VOF₃ in P2₁/c; r2SCAN+rVV10; effective mass of electrons in the layer plane: 39 m_e; electron effective mass for density of states calculations: 25 m_e; Nc at 300 K: 3.1e+21 cm⁻³; energy of the next conduction band above the lowest one: 0.00 eV; hole effective mass: 18 m_e; mh* (∥ layers): 18 m_e
ULiI₄ in C2/m; r2SCAN+rVV10; effective mass of electrons in the layer plane: 0.92 m_e; electron effective mass for density of states calculations: 1.4 m_e; Nc at 300 K: 4.2e+19 cm⁻³; energy separation to the next conduction band of the same spin: 0.54 eV; valence-band density-of-states effective mass: 20 m_e; NV (300 K): 2.3e+21 cm⁻³
In₄P₆S₁₈ in P2₁/c; r2SCAN+rVV10; effective mass of electrons in the layer plane: 0.33 m_e; electron effective mass for density of states calculations: 0.43 m_e; Nc at 300 K: 7.2e+18 cm⁻³; energy of the next conduction band above the lowest one: 0.13 eV; hole effective mass: 1.2 m_e; mh* (∥ layers): 0.84 m_e
Al₂BaCl₈ in P2/c; r2SCAN+rVV10; effective mass of electrons in the layer plane: 0.51 m_e; electron effective mass for density of states calculations: 0.57 m_e; Nc at 300 K: 1.1e+19 cm⁻³; energy of the next conduction band above the lowest one: 0.21 eV; hole effective mass: 4.6 m_e; mh* (∥ layers): 3.3 m_e
Fe₃IBr₇ in P1; r2SCAN+U+rVV10; effective mass of electrons in the layer plane: 6.9 m_e; electron effective mass for density of states calculations: 9.7 m_e; Nc at 300 K: 7.6e+20 cm⁻³; energy separation to the next conduction band of the same spin: 0.05 eV; hole effective mass: 2.1 m_e; mh* (∥ layers): 1.5 m_e
Bi₂OSe₂ in Ibam; r2SCAN meta-GGA; effective mass of electrons in the layer plane: 0.28 m_e; electron effective mass for density of states calculations: 0.85 m_e; Nc at 300 K: 2e+19 cm⁻³; energy of the next conduction band above the lowest one: 0.00 eV; hole effective mass: 0.60 m_e; mh* (∥ layers): 0.42 m_e
CdC10N2H8Br2 in Cmmm; r2SCAN+rVV10; effective mass of electrons in the layer plane: 3.1 m_e; electron effective mass for density of states calculations: 7.6 m_e; Nc at 300 K: 5.3e+20 cm⁻³; energy of the next conduction band above the lowest one: 1.08 eV; hole effective mass: 1.2 m_e; mh* (∥ layers): 0.80 m_e
NH₄EuS₂O₈ in P2₁/c; r2SCAN+rVV10; effective mass of electrons in the layer plane: 49 m_e; electron effective mass for density of states calculations: 20 m_e; Nc at 300 K: 2.2e+21 cm⁻³; energy separation to the next conduction band of the same spin: 0.00 eV; separation between the spin-up and spin-down conduction band minima: 3.94 eV; hole effective mass: 16 m_e
Bi2AsS2 in C2/m; r2SCAN+rVV10; effective mass of electrons in the layer plane: 1.0 m_e; electron effective mass for density of states calculations: 0.64 m_e; Nc at 300 K: 1.3e+19 cm⁻³; energy of the next conduction band above the lowest one: 0.09 eV; hole effective mass: 0.30 m_e; mh* (∥ layers): 0.43 m_e
AsO2 in P-1; r2SCAN+rVV10; effective mass of electrons in the layer plane: 1.2 m_e; electron effective mass for density of states calculations: 2.0 m_e; Nc at 300 K: 7e+19 cm⁻³; energy of the next conduction band above the lowest one: 0.52 eV; hole effective mass: 2.4 m_e; mh* (∥ layers): 2.5 m_e
LiTlI₄O₁₂ in P1̄; r2SCAN+rVV10; effective mass of electrons in the layer plane: 1.3 m_e; electron effective mass for density of states calculations: 2.1 m_e; Nc at 300 K: 7.4e+19 cm⁻³; energy of the next conduction band above the lowest one: 1.25 eV; hole effective mass: 3.7 m_e; mh* (∥ layers): 3.5 m_e
Pt₃Pb₂O₈ in C2/m; r2SCAN+rVV10; effective mass of electrons in the layer plane: 1.2 m_e; electron effective mass for density of states calculations: 3.3 m_e; Nc at 300 K: 1.5e+20 cm⁻³; energy of the next conduction band above the lowest one: 0.07 eV; hole effective mass: 1.6 m_e; mh* (∥ layers): 2.9 m_e
BaSbS2F in P-1; r2SCAN+rVV10; effective mass of electrons in the layer plane: 0.39 m_e; electron effective mass for density of states calculations: 1.2 m_e; Nc at 300 K: 3.2e+19 cm⁻³; energy of the next conduction band above the lowest one: 0.37 eV; hole effective mass: 4.4 m_e; mh* (∥ layers): 3.1 m_e
HfGe₂F₈ in C2/m; r2SCAN+rVV10; effective mass of electrons in the layer plane: 1.2 m_e; electron effective mass for density of states calculations: 3.6 m_e; Nc at 300 K: 1.7e+20 cm⁻³; energy of the next conduction band above the lowest one: 0.30 eV; hole effective mass: 2.6 m_e; mh* (∥ layers): 2.7 m_e
LuPoBr in Pmmn; r2SCAN+rVV10; effective mass of electrons in the layer plane: 0.54 m_e; electron effective mass for density of states calculations: 1.3 m_e; Nc at 300 K: 3.6e+19 cm⁻³; energy of the next conduction band above the lowest one: 0.00 eV; hole effective mass: 0.36 m_e; mh* (∥ layers): 0.25 m_e
Ge(BF4)2 in C2; r2SCAN+rVV10; effective mass of electrons in the layer plane: 1.9 m_e; electron effective mass for density of states calculations: 1.8 m_e; Nc at 300 K: 6.2e+19 cm⁻³; energy of the next conduction band above the lowest one: 1.08 eV; hole effective mass: 5.7 m_e; mh* (∥ layers): 5.7 m_e
AlTlOS in Pca2₁; r2SCAN+rVV10; effective mass of electrons in the layer plane: 0.41 m_e; electron effective mass for density of states calculations: 1.8 m_e; Nc at 300 K: 5.9e+19 cm⁻³; energy of the next conduction band above the lowest one: 0.74 eV; hole effective mass: 0.96 m_e; mh* (∥ layers): 0.65 m_e
InAtBr₂ in C2/m; r2SCAN+rVV10; effective mass of electrons in the layer plane: 0.37 m_e; electron effective mass for density of states calculations: 0.33 m_e; Nc at 300 K: 4.7e+18 cm⁻³; energy of the next conduction band above the lowest one: 0.40 eV; hole effective mass: 0.83 m_e; mh* (∥ layers): 1.1 m_e
Mn₅AgBr₁₂ in C2/m; r2SCAN+U+rVV10; effective mass of electrons in the layer plane: 3.7 m_e; electron effective mass for density of states calculations: 5.2 m_e; Nc at 300 K: 3e+20 cm⁻³; energy separation to the next conduction band of the same spin: 3.36 eV; hole effective mass: 4.1 m_e; mh* (∥ layers): 2.9 m_e
CdSb6S8I4 in P-1; r2SCAN+rVV10; effective mass of electrons in the layer plane: 0.30 m_e; electron effective mass for density of states calculations: 0.33 m_e; Nc at 300 K: 4.8e+18 cm⁻³; energy of the next conduction band above the lowest one: 0.40 eV; hole effective mass: 0.94 m_e; mh* (∥ layers): 0.74 m_e
C₇H₅CaNO₅ in P2₁/c; r2SCAN+rVV10; effective mass of electrons in the layer plane: 9.9 m_e; electron effective mass for density of states calculations: 8.1 m_e; Nc at 300 K: 5.8e+20 cm⁻³; energy of the next conduction band above the lowest one: 0.00 eV; hole effective mass: 18 m_e; mh* (∥ layers): 23 m_e
VSn₂I₆ in C2/m; r2SCAN+U+rVV10; effective mass of electrons in the layer plane: 0.88 m_e; electron effective mass for density of states calculations: 1.1 m_e; Nc at 300 K: 2.7e+19 cm⁻³; energy separation to the next conduction band of the same spin: 0.08 eV; separation between the spin-up and spin-down conduction band minima: 0.02 eV; hole effective mass: 0.94 m_e
YCl₄ in C2/m; r2SCAN+rVV10; effective mass of electrons in the layer plane: 3.3 m_e; electron effective mass for density of states calculations: 6.8 m_e; Nc at 300 K: 4.5e+20 cm⁻³; energy of the next conduction band above the lowest one: 0.98 eV; hole effective mass: 45 m_e; mh* (∥ layers): 38 m_e
PbHfBr6 in C2/m; r2SCAN+rVV10; effective mass of electrons in the layer plane: 1.0 m_e; electron effective mass for density of states calculations: 4.5 m_e; Nc at 300 K: 2.4e+20 cm⁻³; energy of the next conduction band above the lowest one: 0.05 eV; hole effective mass: 0.72 m_e; mh* (∥ layers): 0.50 m_e
LiTiI4 in P2/m; r2SCAN+U+rVV10; effective mass of electrons in the layer plane: 6.9 m_e; electron effective mass for density of states calculations: 6.0 m_e; Nc at 300 K: 3.7e+20 cm⁻³; energy separation to the next conduction band of the same spin: 0.00 eV; separation between the spin-up and spin-down conduction band minima: 0.64 eV; hole effective mass: 2.3 m_e
KVH2Cl8 in P-1; r2SCAN+rVV10; effective mass of electrons in the layer plane: 8.0 m_e; electron effective mass for density of states calculations: 11 m_e; Nc at 300 K: 8.6e+20 cm⁻³; energy of the next conduction band above the lowest one: 0.00 eV; hole effective mass: 3.0 m_e; mh* (∥ layers): 3.6 m_e
Co₂MgCl₆ in C2/m; r2SCAN+U+rVV10; effective mass of electrons in the layer plane: 21 m_e; electron effective mass for density of states calculations: 23 m_e; Nc at 300 K: 2.8e+21 cm⁻³; energy separation to the next conduction band of the same spin: 0.00 eV; hole effective mass: 5.2 m_e; mh* (∥ layers): 3.8 m_e
DyGdS₂Br₂ in Pmm2; r2SCAN+rVV10; effective mass of electrons in the layer plane: 5.0 m_e; electron effective mass for density of states calculations: 11 m_e; Nc at 300 K: 9e+20 cm⁻³; energy separation to the next conduction band of the same spin: 0.00 eV; hole effective mass: 0.55 m_e; mh* (∥ layers): 0.37 m_e
YPSe3S in P-1; r2SCAN+rVV10; effective mass of electrons in the layer plane: 0.61 m_e; electron effective mass for density of states calculations: 1.6 m_e; Nc at 300 K: 5.2e+19 cm⁻³; energy of the next conduction band above the lowest one: 0.60 eV; hole effective mass: 2.1 m_e; mh* (∥ layers): 1.9 m_e
C5H8LiNO4 in P1; r2SCAN+rVV10; effective mass of electrons in the layer plane: 5.0 m_e; electron effective mass for density of states calculations: 6.5 m_e; Nc at 300 K: 4.2e+20 cm⁻³; energy of the next conduction band above the lowest one: 0.07 eV; hole effective mass: 5.0 m_e; mh* (∥ layers): 3.4 m_e
TiIn₂F₆ in C2/m; r2SCAN+U+rVV10; effective mass of electrons in the layer plane: 2.8 m_e; electron effective mass for density of states calculations: 3.2 m_e; Nc at 300 K: 1.5e+20 cm⁻³; energy of the next conduction band above the lowest one: 0.11 eV; hole effective mass: 0.73 m_e; mh* (∥ layers): 0.86 m_e
Cu(C₄H₄N₂)(SCN) in P2₁; r2SCAN+rVV10; effective mass of electrons in the layer plane: 9.3 m_e; electron effective mass for density of states calculations: 12 m_e; Nc at 300 K: 1e+21 cm⁻³; energy of the next conduction band above the lowest one: 0.00 eV; hole effective mass: 2.1 m_e; mh* (∥ layers): 1.4 m_e